Computed values

r²SCAN gives KBiTeO6 (space group P312) a computed band-gap energy of 2.10 eV.

r²SCAN predicts that Ti2AlC (space group R3m) has an absorptive part of the interband relative permittivity at 3 eV of 15 and an absorptive part of the interband relative permittivity at 5 eV of 12.

r²SCAN gives Hf3Rh4As4 (space group Pm) a ρ × λ (worst axis) of 35.3 ×10⁻¹⁶ Ω m².

r²SCAN gives TiV4Al5 (space group P4/mmm) a logarithmic derivative of the magnetic moment with respect to volume of 4.21 and a bulk modulus of 114 GPa.